compound, space group, theory, result
copper magnesium telluride (Cu₂MgTe₂), R-3m, HSE06+D3, computed band gap 1.54 eV
strontium arsenide (SrAs), P-62m, r2SCAN+rVV10, ΔHf -1.29 eV atom⁻¹
LaNiO2(AsO4), P21/m, r²SCAN, density 5.38 g/cm^3; energy relative to the most stable decomposition products 133 meV atom⁻¹; cohesive energy per atom 5.07 eV atom⁻¹
zirconium arsenide (ZrAs), Fm-3m, r²SCAN, rigidity modulus 68 GPa; E 173 GPa